Computed values

r2SCAN+rVV10 gives a C atom (in a molecule with no bond to the surface; bonded to H and 2 C; one of 3 alike) of intact adsorbed pyridine on (101)-oriented α-cristobalite SiO₂ with a single-silanol surface concentration of 4.9 × 10¹⁴ cm⁻² (adsorbed at a surface density of 0.61 × 10¹⁴ per cm²) a carbon–hydrogen bond length of 1.08 Å, a min. C-C bond distance of 1.38 Å, a C-C bond length (max) of 1.39 Å and a perpendicular height above the outermost heavy atom of the adsorbate-free substrate of 2.3 Å.